Calculated properties

According to r2SCAN, Y2Ga2AlSi (P-6m2) has a spin polarisation of the current, negative for the minority spin of 0.0 %.
According to r2SCAN, MgHfSb (I4/mmm) has a spin polarisation of the current, negative for the minority spin of 0.0 %, a lowest plasma frequency of any direction of 1.26 eV, a highest plasma frequency of any direction of 5.45 eV, a resistivity times mean free path of 17.5 10⁻¹⁶ Ω m², a resistivity times mean free path, along the best axis of 12.1 10⁻¹⁶ Ω m² and a resistivity times mean free path, along the worst axis of 190.8 10⁻¹⁶ Ω m².
At the r2SCAN level, YIrAl (Pnma) shows a spin polarisation of the current, negative for the minority spin of 0.0 %, a lowest plasma frequency of any direction of 2.07 eV, a highest plasma frequency of any direction of 4.41 eV, a resistivity times mean free path of 17.1 10⁻¹⁶ Ω m², a resistivity times mean free path, along the best axis of 10.9 10⁻¹⁶ Ω m² and a resistivity times mean free path, along the worst axis of 46.9 10⁻¹⁶ Ω m².
At the r²SCAN+rVV10 level, La2Ge2I (P6_3/mmc) shows a spin polarisation of the current, negative for the minority spin of 0.0 %, a root-mean-square Fermi velocity of 6.04 10⁵ m/s, a lowest plasma frequency of any direction of 1.89 eV, a resistivity times mean free path of 29.3 10⁻¹⁶ Ω m², a resistivity times mean free path, along the best axis of 21.9 10⁻¹⁶ Ω m² and a resistivity times mean free path, along the worst axis of 88.9 10⁻¹⁶ Ω m².